Crystal & Symmetry & Theory & Result \\
\hline
TlBiNiCl6 & P312 & r2SCAN+U+rVV10 & abs(m$_{spin}$) on Ni (SOC) 1.69 μB \\
trigonal NiMgNaIO$_{6}$ & P312, trigonal & r²SCAN & abs(m$_{spin}$) on Ni (SOC) 1.68 μB \\
orthorhombic ZrGaBa$_{2}$Te$_{5}$ & Cmc2$_{1}$, orthorhombic & r2SCAN+rVV10 & abs(m$_{spin}$) on Zr (SOC) 0.26 μB \\
triclinic YbS$_{2}$ & P$\bar{1}$, triclinic & r²SCAN & abs(m$_{spin}$) on Yb (SOC) 0.31 μB; net spin magnetisation including spin-orbit coupling 0.31 μB per formula unit \\
cubic MoTaRa$_{2}$O$_{6}$ & Fm$\bar{3}$m, cubic & r2SCAN+U & abs(m$_{spin}$) on Mo (SOC) 1.74 μB \\
NpHCl2 & P63/mmc & r2SCAN+rVV10 & abs(m$_{spin}$) on Np (SOC) 3.16 μB \\
cubic AlFeMnHf & F$\bar{4}$3m, cubic & r²SCAN & abs(m$_{spin}$) on Hf (SOC) 0.32 μB; net spin magnetisation including spin-orbit coupling 4.07 μB per formula unit \\
Tl3CeMn2Se6 & C2/m & r2SCAN+rVV10 & abs(m$_{spin}$) on Ce (SOC) 0.36 μB; abs(m$_{spin}$) on Mn (SOC) 4.17 μB; net spin magnetisation including spin-orbit coupling 8.98 μB per formula unit \\
RbK2US4 & P2/m & r2SCAN+rVV10 & abs(m$_{spin}$) on U (SOC) 1.06 μB \\
rhombohedral Eu$_{6}$TeO$_{12}$ & R$\bar{3}$, rhombohedral & r²SCAN & abs(m$_{spin}$) on Eu (SOC) 5.91 μB; net spin magnetisation including spin-orbit coupling 35.86 μB per formula unit \\
Eu5O4(SeO3)2I3 & C2/m & r²SCAN & abs(m$_{spin}$) on Eu (SOC) 6.03 μB; net spin magnetisation including spin-orbit coupling 29.95 μB per formula unit \\
tetragonal Bi$_{3}$Pd$_{12}$Fe & P4/mmm, tetragonal & r²SCAN & abs(m$_{spin}$) on Fe (SOC) 3.60 μB; net spin magnetisation including spin-orbit coupling 4.19 μB per formula unit \\
Bi2AlCrO6 & R3 & r2SCAN+U & abs(m$_{spin}$) on Cr (SOC) 2.41 μB \\
monoclinic AcCe$_{2}$Rb$_{3}$Te$_{6}$ & C2/m, monoclinic & r2SCAN+rVV10 & abs(m$_{spin}$) on Ce (SOC) 1.04 μB \\
K5Pu3O12 & P-62m & r²SCAN & abs(m$_{spin}$) on Pu (SOC) 1.49 μB; net spin magnetisation including spin-orbit coupling 4.61 μB per formula unit \\
monoclinic NpU$_{2}$Rb$_{3}$S$_{6}$ & C2/m, monoclinic & r2SCAN+rVV10 & abs(m$_{spin}$) on U (SOC) 2.40 μB; abs(m$_{spin}$) on Np (SOC) 3.55 μB; net spin magnetisation including spin-orbit coupling 9.65 μB per formula unit \\
trigonal tungsten molybdenum bromide (WMo₂Br₁₂) & P3̄1m, #162 & r2SCAN+U+rVV10 & abs(m$_{spin}$) on Mo (SOC) 2.28 μB \\
monoclinic AuPd$_{6}$Fe$_{3}$ & P2$_{1}$/m, monoclinic & r²SCAN & abs(m$_{spin}$) on Fe (SOC) 3.48 μB; net spin magnetisation including spin-orbit coupling 11.99 μB per formula unit \\
Cs2ReI4Cl2 & C2/m & r2SCAN+rVV10 & abs(m$_{spin}$) on Re (SOC) 1.77 μB \\
monoclinic Pt$_{8}$Cr$_{2}$Mo & C2/m, monoclinic & r²SCAN & abs(m$_{spin}$) on Cr (SOC) 3.04 μB \\
cubic AuEuCaAs & F$\bar{4}$3m, cubic & r²SCAN & abs(m$_{spin}$) on Eu (SOC) 6.79 μB; net spin magnetisation including spin-orbit coupling 6.97 μB per formula unit \\
tetragonal Ga$_{2}$AuRh$_{4}$Ni & P4/mmm, tetragonal & r²SCAN & abs(m$_{spin}$) on Ni (SOC) 1.10 μB; abs(m$_{spin}$) on Rh (SOC) 0.45 μB; net spin magnetisation including spin-orbit coupling 2.74 μB per formula unit \\
cubic CdAu$_{2}$Ce & Fm$\bar{3}$m, cubic & r²SCAN & abs(m$_{spin}$) on Ce (SOC) 0.95 μB; net spin magnetisation including spin-orbit coupling 1.12 μB per formula unit \\
Ra2CuAmO6 & I4/mmm & r²SCAN & abs(m$_{spin}$) on Cu (SOC) 0.52 μB; abs(m$_{spin}$) on Am (SOC) 3.14 μB \\
orthorhombic Pu$_{2}$PdRbS$_{4}$ & Cmcm, orthorhombic & r²SCAN & abs(m$_{spin}$) on Pd (SOC) 0.26 μB; abs(m$_{spin}$) on Pu (SOC) 4.41 μB; abs(m$_{spin}$) on S (SOC) 0.10 μB; net spin magnetisation including spin-orbit coupling 8.86 μB per formula unit \\
triclinic Sn$_{2}$NpLiCl$_{8}$ & P$\bar{1}$, triclinic & r2SCAN+rVV10 & abs(m$_{spin}$) on Np (SOC) 3.55 μB; net spin magnetisation including spin-orbit coupling 3.88 μB per formula unit \\
orthorhombic Sn$_{3}$InTi$_{12}$ & Pmmm, orthorhombic & r²SCAN & abs(m$_{spin}$) on Ti (SOC) 0.82 μB; net spin magnetisation including spin-orbit coupling 13.91 μB per formula unit \\
trigonal PtFeSbO$_{6}$ & P$\bar{3}$1c, trigonal & r2SCAN+U & abs(m$_{spin}$) on Fe (SOC) 4.05 μB \\
cubic Ba$_{2}$LuCmO$_{6}$ & Fm$\bar{3}$m, cubic & r²SCAN & absolute local spin moment on curium including SOC 4.89 μB; net spin magnetisation including spin-orbit coupling 4.85 μB per formula unit \\
rhombohedral Ta$_{3}$NpNa$_{4}$N$_{8}$ & R$\bar{3}$m, rhombohedral & r²SCAN & abs(m$_{spin}$) on Np (SOC) 1.54 μB; net spin magnetisation including spin-orbit coupling 1.87 μB per formula unit \\
trigonal NpCdKCl$_{6}$ & P$\bar{3}$1c, trigonal & r2SCAN+U & abs(m$_{spin}$) on Np (SOC) 3.58 μB; net spin magnetisation including spin-orbit coupling 3.88 μB per formula unit \\
tetragonal PuLi$_{2}$F$_{8}$ & I4/mmm, tetragonal & r2SCAN+U & abs(m$_{spin}$) on Pu (SOC) 1.93 μB; net spin magnetisation including spin-orbit coupling 1.92 μB per formula unit \\